Pt7Al3O6(0001) surface (P-3m1, No. 164) by r²SCAN → surface energy per unit area 1.4 J m⁻²